How well do first-principles methods describe V8C7 (P4332)?

C12
- calculated, r2SCAN meta-GGA: 123 GPa
- lab: 105 GPa

C44
- calculated, r2SCAN meta-GGA: 178 GPa
- lab: 159 GPa

Density
- calculated, GGA-PBEsol: 5.83 g/cm³
- calculated, DFT-LDA: 5.96 g/cm³
- calculated, r2SCAN meta-GGA: 5.71 g/cm³
- lab: 5480 kg/m³, or 5.48 g/cm³ (cubic)